TlLaSe2 (Amm2) by HSEsol -> theoretical band gap 0.34 eV